First-principles data

Crystal; Symmetry; Case; Method; Remark; Bond length O-O (at the defect) [Å]
monoclinic ZrO2; P21/c; titanium replacing zirconium next to the oxygen self-interstitial, charge 0, C1 symmetry; PBEsol at r²SCAN's lattice; the structure may be metastable in r2SCAN; 1.462